Calculated properties

Crystal & Case & Theory & Remark & Result \\
\hline
amorphous In-Zn mixed oxide with a molar In-to-Zn ratio of 1:1 & Zn atom (bonded to 4 O at 1.93 to 1.98 Å), melt-quench model no. 4, without defects & r2SCAN with semicore states & such values missed their lab check; a learned potential made the glass & ⁶⁷Zn quadrupole coupling C_Q (eQV_zz/h) 17.3 MHz \\
amorphous In-Ga-Zn-O (In:Ga:Zn = 1:1:2) & Zn atom (bonded to 4 O; 3.15 Å from the defect) at an O vacancy (charge 0; the missing O was bonded to 2 Ga and 1 Zn; nearest metals Ga at 1.6 Å, Ga at 1.6 Å, Zn at 2.4 Å, Zn at 3.2 Å and Zn at 3.6 Å) & HSE06 on r2SCAN geometries & such values missed their lab check; a learned potential made the glass & ⁶⁷Zn quadrupole coupling C_Q (eQV_zz/h) -16.6 MHz \\
amorphous In-Ga-Zn oxide (In:Ga:Zn = 1:2:1) & Zn atom (bonded to 4 O at 1.93 to 2.10 Å), defect-free, quenched sample 3 & DFT-r2SCAN & such values missed their lab check; a learned potential made the glass & ⁶⁷Zn quadrupole coupling C_Q (eQV_zz/h) 21.1 MHz; η (EFG) 0.61 \\
a-InGaZnO$_4$ obtained at a quenching rate of 270 K ps⁻¹ & Zn atom (bonded to 4 O; 3.92 Å from the defect) at an O vacancy (charge +2; the missing O was bonded to 2 Ga and 1 Zn; nearest metals Ga at 2.1 Å, Ga at 2.7 Å, Zn at 2.7 Å, Ga at 3.4 Å and Zn at 3.9 Å) & LAK on r2SCAN geometries & such values missed their lab check; a learned potential made the glass & ⁶⁷Zn quadrupole coupling C_Q (eQV_zz/h) -26.6 MHz \\
amorphous Ga-Zn oxide (Ga:Zn = 2:1) & Zn atom (bonded to 4 O at 1.89 to 2.06 Å), defect-free, quenched sample 2 & DFT-r2SCAN & such values missed their lab check; a learned potential made the glass & ⁶⁷Zn quadrupole coupling C_Q (eQV_zz/h) 23.3 MHz; η (EFG) 0.85 \\
amorphous In-Ga-Zn-O (In:Ga:Zn = 10:1:1) & Zn atom (bonded to 4 O; 3.76 Å from the defect) at an O vacancy (charge +2; the missing O was bonded to 2 In and 1 Ga; nearest metals In at 2.0 Å, In at 2.2 Å, Ga at 2.3 Å, In at 3.6 Å and Zn at 3.8 Å) & DFT-r2SCAN & such values missed their lab check; a learned potential made the glass; includes a lasting rearrangement of the glass & ⁶⁷Zn quadrupole coupling C_Q (eQV_zz/h) 26.6 MHz; η (EFG) 0.33 \\
amorphous In-Zn mixed oxide with a molar In-to-Zn ratio of 1:3 & Zn atom (bonded to 5 O at 2.00 to 2.15 Å), melt-quench model no. 4, without defects & HSE06 on r2SCAN geometries & such values missed their lab check; a learned potential made the glass & ⁶⁷Zn quadrupole coupling C_Q (eQV_zz/h) 13.3 MHz \\
amorphous In-Ga-Zn-O (In:Ga:Zn = 3:1:2) & Zn atom (bonded to 5 O; 3.97 Å from the defect) at interstitial H (charge -1; as H on metal; nearest metals In at 1.7 Å, Ga at 1.9 Å, Zn at 2.9 Å, Ga at 3.0 Å and Ga at 3.2 Å) & LAK on r2SCAN geometries & such values missed their lab check; a learned potential made the glass; usually not the lowest form at this charge & ⁶⁷Zn quadrupole coupling C_Q (eQV_zz/h) 13.0 MHz \\
amorphous In-Ga-Zn oxide (In:Ga:Zn = 1:3:6) & Zn atom (bonded to 4 O; 3.11 Å from the defect) at interstitial H (charge +1; as a hydroxyl; nearest metals Zn at 2.5 Å, Zn at 2.5 Å, Zn at 2.5 Å, In at 2.6 Å and Zn at 3.1 Å) & DFT-r2SCAN & such values missed their lab check; a learned potential made the glass & ⁶⁷Zn quadrupole coupling C_Q (eQV_zz/h) 22.6 MHz; η (EFG) 0.41 \\
amorphous In-Ga-Zn-O (In:Ga:Zn = 1:4:1) & Zn atom (bonded to 4 O; 3.35 Å from the defect) at interstitial H (charge -1; as a hydroxyl; nearest metals Ga at 2.4 Å, In at 2.4 Å, Ga at 2.6 Å, Ga at 2.7 Å and Ga at 3.3 Å) & HSE06 on r2SCAN geometries & such values missed their lab check; a learned potential made the glass; metals trap two of the electrons, and in HSE06 such forms are almost never as stable as charge +1; includes a lasting rearrangement of the glass & ⁶⁷Zn quadrupole coupling C_Q (eQV_zz/h) 15.6 MHz \\
amorphous Ga-Zn mixed oxide with a molar Ga-to-Zn ratio of 1:2 & Zn atom (bonded to 4 O at 1.94 to 2.05 Å), melt-quench model no. 1, without defects & LAK on r2SCAN geometries & such values missed their lab check; a learned potential made the glass & ⁶⁷Zn quadrupole coupling C_Q (eQV_zz/h) -14.0 MHz \\
amorphous Ga-Zn mixed oxide with a molar Ga-to-Zn ratio of 1:5 & Zn atom (bonded to 4 O; to 3 O without the defect; 3.09 Å from the defect) at interstitial H (charge -1; as a hydroxyl; nearest metals Zn at 2.5 Å, Zn at 2.5 Å, Zn at 2.6 Å, Zn at 2.6 Å and Zn at 3.1 Å) & DFT-r2SCAN & such values missed their lab check; a learned potential made the glass; metals trap two of the electrons, and in HSE06 such forms are almost never as stable as charge +1; includes a lasting rearrangement of the glass & ⁶⁷Zn quadrupole coupling C_Q (eQV_zz/h) -18.9 MHz; η (EFG) 0.69 \\
amorphous In-Ga-Zn-O (In:Ga:Zn = 4:2:3) & Zn atom (bonded to 4 O at 1.94 to 2.14 Å), melt-quench model no. 4, without defects & r2SCAN with semicore states & such values missed their lab check; a learned potential made the glass & ⁶⁷Zn quadrupole coupling C_Q (eQV_zz/h) 25.7 MHz \\
amorphous In-Ga-Zn oxide (In:Ga:Zn = 1:3:2) & Zn atom (bonded to 4 O; 3.18 Å from the defect) at an O vacancy holding one H (charge -1; as H on metal; the missing O was bonded to 1 In, 1 Ga and 1 Zn; nearest metals Zn at 1.5 Å, Ga at 1.6 Å, In at 2.4 Å, Ga at 3.1 Å and Zn at 3.3 Å) & HSE06 on r2SCAN geometries & such values missed their lab check; a learned potential made the glass; the structure isn't a minimum in HSE06; metals trap two of the electrons, and in HSE06 such forms are almost never as stable as charge +1 & ⁶⁷Zn quadrupole coupling C_Q (eQV_zz/h) 20.4 MHz \\
amorphous In-Ga-Zn-O (In:Ga:Zn = 5:1:6) & Zn atom (bonded to 4 O; to 5 O without the defect; 3.42 Å from the defect) at interstitial H (charge -1; as a hydroxyl; nearest metals Zn at 2.3 Å, In at 2.6 Å, In at 2.8 Å, Zn at 2.9 Å and In at 2.9 Å) & LAK on r2SCAN geometries & such values missed their lab check; a learned potential made the glass; it may ionize in a larger cell; metals trap two of the electrons, and in HSE06 such forms are almost never as stable as charge +1 & ⁶⁷Zn quadrupole coupling C_Q (eQV_zz/h) 33.0 MHz \\
amorphous In-Ga-Zn-O (In:Ga:Zn = 1:1:4) & Zn atom (bonded to 4 O; 3.55 Å from the defect) at interstitial H (charge -1; as a hydroxyl; nearest metals In at 2.4 Å, Zn at 2.5 Å, In at 2.6 Å, Zn at 2.6 Å and Ga at 3.5 Å) & HSE06 on r2SCAN geometries & such values missed their lab check; a learned potential made the glass; it may ionize in a larger cell; metals trap two of the electrons, and in HSE06 such forms are almost never as stable as charge +1 & ⁶⁷Zn quadrupole coupling C_Q (eQV_zz/h) 11.1 MHz \\
amorphous In-Ga-Zn-O (In:Ga:Zn = 3:1:1) & Zn atom (bonded to 4 O; 3.60 Å from the defect) at an O vacancy (charge 0; the missing O was bonded to 3 In; nearest metals In at 1.7 Å, In at 1.8 Å, In at 2.2 Å, In at 3.2 Å and Ga at 3.6 Å) & DFT-r2SCAN & such values missed their lab check; a learned potential made the glass & ⁶⁷Zn quadrupole coupling C_Q (eQV_zz/h) 22.7 MHz; η (EFG) 0.48 \\
amorphous In-Ga-Zn-O (In:Ga:Zn = 2:2:1) & Zn atom (bonded to 5 O; to 4 O without the defect; 3.06 Å from the defect) at interstitial H (charge -1; as H on metal; nearest metals Ga at 1.6 Å, In at 1.9 Å, Ga at 2.7 Å, Zn at 3.1 Å and Ga at 3.2 Å) & DFT-r2SCAN & such values missed their lab check; a learned potential made the glass; usually not the lowest form at this charge & ⁶⁷Zn quadrupole coupling C_Q (eQV_zz/h) 22.5 MHz; η (EFG) 0.79 \\